4H-carborundum, (Al_Si–F_i) defect complex, global-minimum configuration found for each charge state / HSE (remark: not checked against measurements) / formation energy relative to the unstrained crystal at -1.5% hydrostatic volume strain, defect charge 0: 278 meV / formation energy relative to the unstrained crystal at +1.5% hydrostatic volume strain, defect charge 0: -272 meV / formation enthalpy change of the defect in charge state 0 with -2% equibiaxial strain in the (001) plane: 364 meV / formation enthalpy change of the defect in charge state 0 with +2% equibiaxial strain in the (001) plane: -364 meV / strain-induced shift in formation energy for the lowest-energy defect orientation, uniaxial stress along [100], -1% strain, q = 0: 67 meV / strain-induced shift in formation energy for the lowest-energy defect orientation, uniaxial stress along [100], +1% strain, q = 0: -76 meV
hafnium orthosilicate (HfSiO4) in #141, (Al_Si–P_Si) defect complex, global-minimum configuration found for each charge state / HSE (remark: not checked against measurements) / formation energy relative to the unstrained crystal at -1.5% hydrostatic volume strain, defect charge 0: 62 meV / formation energy relative to the unstrained crystal at +1.5% hydrostatic volume strain, defect charge 0: -64 meV / formation enthalpy change of the defect in charge state 0 with -2% equibiaxial strain in the (001) plane: 59 meV / formation enthalpy change of the defect in charge state 0 with +2% equibiaxial strain in the (001) plane: -72 meV / strain-induced shift in formation energy for the lowest-energy defect orientation, uniaxial stress along [100], -1% strain, q = 0: 14 meV / strain-induced shift in formation energy for the lowest-energy defect orientation, uniaxial stress along [100], +1% strain, q = 0: -17 meV
beta-gallia, (Fe_Ga–S_O) defect complex, global-minimum configuration found for each charge state / HSE (remark: the supercell may bias an open shell's anisotropy; not checked against measurements) / variation in defect formation energy with Fermi level at the top of the valence band, charge state +2, isotropic volume change of -1.5%: 208 meV / variation in defect formation energy with Fermi level at the top of the valence band, charge state +2, isotropic volume change of +1.5%: -208 meV / ΔE_form (-2% biaxial strain, (001) plane, q = +2, E_F at VBM): 262 meV / ΔE_form (+2% biaxial strain, (001) plane, q = +2, E_F at VBM): -61 meV / strain-induced shift in formation energy for charge state q = +2 with E_F at the valence band maximum, uniaxial stress along [100], ε = -1%: -26 meV / strain-induced shift in formation energy for charge state q = +2 with E_F at the valence band maximum, uniaxial stress along [100], ε = +1%: 31 meV
niobium metal (Nb), P_Nb defect / GGA-PBEsol (remark: this method makes the host too soft in shear; this method missed its lab check) / formation energy change ΔE_form for a -1.5% hydrostatic change in cell volume: -122 meV / formation energy change ΔE_form for a +1.5% hydrostatic change in cell volume: 116 meV / change in defect formation energy at -2% biaxial strain in the (110) plane: -102 meV / change in defect formation energy at +2% biaxial strain in the (110) plane: 68 meV / ΔE_f at -1% strain under uniaxial stress along [100]: -31 meV / ΔE_f at +1% strain under uniaxial stress along [100]: 18 meV
c-indium sesquioxide, (Zn_In–F_i) defect complex, global-minimum configuration found for each charge state / HSE (remark: the pair may not be bound; not checked against measurements) / variation in defect formation energy with Fermi level at the top of the valence band, charge state -2, isotropic volume change of -1.5%: 70 meV / variation in defect formation energy with Fermi level at the top of the valence band, charge state -2, isotropic volume change of +1.5%: -75 meV / change in defect formation energy at -2% biaxial strain in the (001) plane, most favorable orientation, charge state -2, Fermi level at the VBM: 33 meV / change in defect formation energy at +2% biaxial strain in the (001) plane, most favorable orientation, charge state -2, Fermi level at the VBM: -159 meV / ΔE_form (-1% strain, uniaxial stress ∥ [110], q = -2, E_F at VBM, most stable orientation): -23 meV / ΔE_form (+1% strain, uniaxial stress ∥ [110], q = -2, E_F at VBM, most stable orientation): -47 meV
hexagonal lanthanum(III) oxide, (Ge_La–Ge_La) defect complex, global-minimum configuration found for each charge state / HSE (remark: the pair may not be bound; not checked against measurements) / variation in defect formation energy with Fermi level at the top of the valence band, charge state +2, isotropic volume change of -1.5%: -29 meV / variation in defect formation energy with Fermi level at the top of the valence band, charge state +2, isotropic volume change of +1.5%: -4 meV / ΔE_form (-2% biaxial strain, (001) plane, q = +2, E_F at VBM): -704 meV / ΔE_form (+2% biaxial strain, (001) plane, q = +2, E_F at VBM): 610 meV / ΔE_form (-1% strain, uniaxial stress ∥ [100], q = +2, E_F at VBM, most stable orientation): -92 meV / ΔE_form (+1% strain, uniaxial stress ∥ [100], q = +2, E_F at VBM, most stable orientation): -116 meV
aluminium arsenide (AlAs), (Be_Al–Be_Al) defect complex, global-minimum configuration found for each charge state / HSE (remark: the pair may not be bound; not checked against measurements) / variation in defect formation energy with Fermi level at the top of the valence band, charge state -2, isotropic volume change of -1.5%: -156 meV / variation in defect formation energy with Fermi level at the top of the valence band, charge state -2, isotropic volume change of +1.5%: 144 meV / change in defect formation energy at -2% biaxial strain in the (001) plane, most favorable orientation, charge state -2, Fermi level at the VBM: -368 meV / change in defect formation energy at +2% biaxial strain in the (001) plane, most favorable orientation, charge state -2, Fermi level at the VBM: -54 meV / ΔE_form (-1% strain, uniaxial stress ∥ [110], q = -2, E_F at VBM, most stable orientation): -176 meV / ΔE_form (+1% strain, uniaxial stress ∥ [110], q = -2, E_F at VBM, most stable orientation): -13 meV
wurtzite GaN in P63mc, Cd on Ga's site next to F on N's site, in its lowest form at each charge / HSE (remark: not checked against measurements) / variation in defect formation energy with Fermi level at the top of the valence band, charge state -1, isotropic volume change of -1.5%: 228 meV / variation in defect formation energy with Fermi level at the top of the valence band, charge state -1, isotropic volume change of +1.5%: -232 meV / ΔE_form (-2% biaxial strain, (001) plane, q = -1, E_F at VBM): 98 meV / ΔE_form (-1% strain, uniaxial stress ∥ [100], q = -1, E_F at VBM, most stable orientation): -31 meV / ΔE_form (+1% strain, uniaxial stress ∥ [100], q = -1, E_F at VBM, most stable orientation): -87 meV
zirconium orthosilicate (ZrSiO4) in #141, (P_Si–P_Si) defect complex, global-minimum configuration found for each charge state / HSE (remark: the pair may not be bound; not checked against measurements) / variation in defect formation energy with Fermi level at the top of the valence band, charge state -2, isotropic volume change of -1.5%: 216 meV / variation in defect formation energy with Fermi level at the top of the valence band, charge state -2, isotropic volume change of +1.5%: -239 meV / ΔE_form (-2% biaxial strain, (001) plane, q = -2, E_F at VBM): 91 meV / ΔE_form (+2% biaxial strain, (001) plane, q = -2, E_F at VBM): -191 meV / ΔE_form (-1% strain, uniaxial stress ∥ [100], q = -2, E_F at VBM, most stable orientation): 11 meV / ΔE_form (+1% strain, uniaxial stress ∥ [100], q = -2, E_F at VBM, most stable orientation): -38 meV
alpha-quartz SiO2 in P3221, Ge on Si's site next to interstitial Cu, in its lowest form at each charge / HSE (remark: not checked against measurements) / variation in defect formation energy with Fermi level at the top of the valence band, charge state +1, isotropic volume change of -1.5%: 36 meV / variation in defect formation energy with Fermi level at the top of the valence band, charge state +1, isotropic volume change of +1.5%: -29 meV / ΔE_form (-2% biaxial strain, (001) plane, q = +1, E_F at VBM): 114 meV / ΔE_form (+2% biaxial strain, (001) plane, q = +1, E_F at VBM): -78 meV / ΔE_form (-1% strain, uniaxial stress ∥ [100], q = +1, E_F at VBM, most stable orientation): 18 meV / ΔE_form (+1% strain, uniaxial stress ∥ [100], q = +1, E_F at VBM, most stable orientation): -26 meV
gallium(III) antimonide (GaSb), Ti_Ga defect, global-minimum configuration found for each charge state / HSE (remark: not checked against measurements) / variation in defect formation energy with Fermi level at the top of the valence band, charge state -1, isotropic volume change of -1.5%: 48 meV / variation in defect formation energy with Fermi level at the top of the valence band, charge state -1, isotropic volume change of +1.5%: -48 meV / change in defect formation energy at -2% biaxial strain in the (001) plane, most favorable orientation, charge state -1, Fermi level at the VBM: -23 meV / change in defect formation energy at +2% biaxial strain in the (001) plane, most favorable orientation, charge state -1, Fermi level at the VBM: -227 meV / ΔE_form (-1% strain, uniaxial stress ∥ [110], q = -1, E_F at VBM, most stable orientation): -44 meV / ΔE_form (+1% strain, uniaxial stress ∥ [110], q = -1, E_F at VBM, most stable orientation): -54 meV
germanium (Ge), Pt_Ge defect, global-minimum configuration found for each charge state / HSE / variation in defect formation energy with Fermi level at the top of the valence band, charge state +1, isotropic volume change of -1.5%: -6 meV / variation in defect formation energy with Fermi level at the top of the valence band, charge state +1, isotropic volume change of +1.5%: 6 meV / ΔE_form (+1% strain, uniaxial stress ∥ [110], q = +1, E_F at VBM, most stable orientation): -14 meV
rutile germanium oxide, (Al_Ge–As_Ge) defect complex, global-minimum configuration found for each charge state / HSE (remark: not checked against measurements) / formation energy relative to the unstrained crystal at -1.5% hydrostatic volume strain, defect charge 0: -41 meV / formation energy relative to the unstrained crystal at +1.5% hydrostatic volume strain, defect charge 0: 36 meV / formation enthalpy change of the defect in charge state 0 with -2% equibiaxial strain in the (001) plane: -53 meV / formation enthalpy change of the defect in charge state 0 with +2% equibiaxial strain in the (001) plane: 22 meV / ΔE^f (q = 0, σ ∥ [100], ε = -1%): -5 meV / ΔE^f (q = 0, σ ∥ [100], ε = +1%): 5 meV
elemental silicon (Si), (Au_Si–Ga_Si) defect complex, global-minimum configuration found for each charge state / HSE / variation in defect formation energy with Fermi level at the top of the valence band, charge state +1, isotropic volume change of -1.5%: 66 meV / variation in defect formation energy with Fermi level at the top of the valence band, charge state +1, isotropic volume change of +1.5%: -66 meV / change in defect formation energy at -2% biaxial strain in the (001) plane, most favorable orientation, charge state +1, Fermi level at the VBM: 64 meV / change in defect formation energy at +2% biaxial strain in the (001) plane, most favorable orientation, charge state +1, Fermi level at the VBM: -49 meV / ΔE_form (-1% strain, uniaxial stress ∥ [110], q = +1, E_F at VBM, most stable orientation): 64 meV / ΔE_form (+1% strain, uniaxial stress ∥ [110], q = +1, E_F at VBM, most stable orientation): -59 meV
gallium(III) arsenide (GaAs), (Zn_Ga–V_As) defect complex, global-minimum configuration found for each charge state / HSE / variation in defect formation energy with Fermi level at the top of the valence band, charge state +2, isotropic volume change of -1.5%: 138 meV / variation in defect formation energy with Fermi level at the top of the valence band, charge state +2, isotropic volume change of +1.5%: -142 meV / change in defect formation energy at -2% biaxial strain in the (001) plane, most favorable orientation, charge state +2, Fermi level at the VBM: 333 meV / change in defect formation energy at +2% biaxial strain in the (001) plane, most favorable orientation, charge state +2, Fermi level at the VBM: 24 meV / ΔE_form (-1% strain, uniaxial stress ∥ [110], q = +2, E_F at VBM, most stable orientation): 156 meV / ΔE_form (+1% strain, uniaxial stress ∥ [110], q = +2, E_F at VBM, most stable orientation): 0 meV
monoclinic HfO2 in P21/c, Nb on Hf's site next to Sc on Hf's site, in its lowest form at each charge / HSE (remark: the supercell may bias an open shell's anisotropy; not checked against measurements) / variation in defect formation energy with Fermi level at the top of the valence band, charge state +1, isotropic volume change of -1.5%: -59 meV / variation in defect formation energy with Fermi level at the top of the valence band, charge state +1, isotropic volume change of +1.5%: 48 meV / ΔE_form (-2% biaxial strain, (001) plane, q = +1, E_F at VBM): -213 meV / ΔE_form (+2% biaxial strain, (001) plane, q = +1, E_F at VBM): 100 meV / strain-induced shift in formation energy for charge state q = +1 with E_F at the valence band maximum, uniaxial stress along [100], ε = -1%: -26 meV / strain-induced shift in formation energy for charge state q = +1 with E_F at the valence band maximum, uniaxial stress along [100], ε = +1%: 22 meV
sinoite (disilicon dinitride oxide), (Al_Si–N_O) defect complex, global-minimum configuration found for each charge state / HSE (remark: the pair may not be bound; not checked against measurements) / variation in defect formation energy with Fermi level at the top of the valence band, charge state -2, isotropic volume change of -1.5%: 156 meV / variation in defect formation energy with Fermi level at the top of the valence band, charge state -2, isotropic volume change of +1.5%: -149 meV / ΔE_form (-2% biaxial strain, (001) plane, q = -2, E_F at VBM): 449 meV / ΔE_form (+2% biaxial strain, (001) plane, q = -2, E_F at VBM): -414 meV / strain-induced shift in formation energy for charge state q = -2 with E_F at the valence band maximum, uniaxial stress along [100], ε = -1%: 140 meV / strain-induced shift in formation energy for charge state q = -2 with E_F at the valence band maximum, uniaxial stress along [100], ε = +1%: -149 meV
CuAu-I ordered InGaAs2 in P-4m2, Re on Ga's site, an ordered alloy, in its lowest form at each charge / HSE (remark: not checked against measurements) / variation in defect formation energy with Fermi level at the top of the valence band, charge state +1, isotropic volume change of -1.5%: 2 meV / variation in defect formation energy with Fermi level at the top of the valence band, charge state +1, isotropic volume change of +1.5%: -1 meV / ΔE_form (-2% biaxial strain, (001) plane, q = +1, E_F at VBM): 61 meV / ΔE_form (+2% biaxial strain, (001) plane, q = +1, E_F at VBM): -23 meV / strain-induced shift in formation energy, uniaxial stress along tetragonal [100], -1% strain, q = +1, E_F = E_VBM: 53 meV / strain-induced shift in formation energy, uniaxial stress along tetragonal [100], +1% strain, q = +1, E_F = E_VBM: 20 meV
zinc telluride (ZnTe), (V_Zn–V_Zn) defect complex, global-minimum configuration found for each charge state / HSE (remark: the pair may not be bound; not checked against measurements) / variation in defect formation energy with Fermi level at the top of the valence band, charge state -3, isotropic volume change of -1.5%: -142 meV / variation in defect formation energy with Fermi level at the top of the valence band, charge state -3, isotropic volume change of +1.5%: 113 meV / change in defect formation energy at -2% biaxial strain in the (001) plane, most favorable orientation, charge state -3, Fermi level at the VBM: -426 meV / change in defect formation energy at +2% biaxial strain in the (001) plane, most favorable orientation, charge state -3, Fermi level at the VBM: -199 meV / ΔE_form (-1% strain, uniaxial stress ∥ [110], q = -3, E_F at VBM, most stable orientation): -220 meV / ΔE_form (+1% strain, uniaxial stress ∥ [110], q = -3, E_F at VBM, most stable orientation): -52 meV
gallium(III) phosphide (GaP), (Zn_Ga–V_P) defect complex, global-minimum configuration found for each charge state / HSE (remark: not checked against measurements) / variation in defect formation energy with Fermi level at the top of the valence band, charge state -1, isotropic volume change of -1.5%: -111 meV / variation in defect formation energy with Fermi level at the top of the valence band, charge state -1, isotropic volume change of +1.5%: 90 meV / change in defect formation energy at -2% biaxial strain in the (001) plane, most favorable orientation, charge state -1, Fermi level at the VBM: -448 meV / change in defect formation energy at +2% biaxial strain in the (001) plane, most favorable orientation, charge state -1, Fermi level at the VBM: -104 meV / ΔE_form (-1% strain, uniaxial stress ∥ [110], q = -1, E_F at VBM, most stable orientation): -194 meV / ΔE_form (+1% strain, uniaxial stress ∥ [110], q = -1, E_F at VBM, most stable orientation): -36 meV
ordered Hf0.5Zr0.5O2 in #7, (Sc_Hf–H_i) defect complex, atomically ordered alloy, global-minimum geometry for each charge state q / HSE (remark: the supercell may bias an open shell's anisotropy; not checked against measurements) / variation in defect formation energy with Fermi level at the top of the valence band, charge state +1, isotropic volume change of -1.5%: 42 meV / variation in defect formation energy with Fermi level at the top of the valence band, charge state +1, isotropic volume change of +1.5%: -48 meV / ΔE_form (-2% biaxial strain, (001) plane, q = +1, E_F at VBM): 1 meV / ΔE_form (+2% biaxial strain, (001) plane, q = +1, E_F at VBM): -31 meV / strain-induced shift in formation energy for charge state q = +1 with E_F at the valence band maximum, uniaxial stress along [100], ε = -1%: 6 meV / strain-induced shift in formation energy for charge state q = +1 with E_F at the valence band maximum, uniaxial stress along [100], ε = +1%: -9 meV
zinc(II) oxide (ZnO), (Cu_Zn–Zn_i) defect complex, global-minimum configuration found for each charge state / HSE (remark: not checked against measurements) / variation in defect formation energy with Fermi level at the top of the valence band, charge state +1, isotropic volume change of -1.5%: 222 meV / variation in defect formation energy with Fermi level at the top of the valence band, charge state +1, isotropic volume change of +1.5%: -216 meV / ΔE_form (-2% biaxial strain, (001) plane, q = +1, E_F at VBM): 262 meV / ΔE_form (+2% biaxial strain, (001) plane, q = +1, E_F at VBM): -298 meV / ΔE_form (-1% strain, uniaxial stress ∥ [100], q = +1, E_F at VBM, most stable orientation): 44 meV / ΔE_form (+1% strain, uniaxial stress ∥ [100], q = +1, E_F at VBM, most stable orientation): -28 meV
aluminium nitride (AlN), (B_Al–Hf_Al) defect complex, global-minimum configuration found for each charge state / HSE (remark: not checked against measurements) / variation in defect formation energy with Fermi level at the top of the valence band, charge state +1, isotropic volume change of -1.5%: -51 meV / variation in defect formation energy with Fermi level at the top of the valence band, charge state +1, isotropic volume change of +1.5%: 50 meV / ΔE_form (-2% biaxial strain, (001) plane, q = +1, E_F at VBM): -186 meV / ΔE_form (+2% biaxial strain, (001) plane, q = +1, E_F at VBM): 152 meV / ΔE_form (-1% strain, uniaxial stress ∥ [100], q = +1, E_F at VBM, most stable orientation): -44 meV / ΔE_form (+1% strain, uniaxial stress ∥ [100], q = +1, E_F at VBM, most stable orientation): 18 meV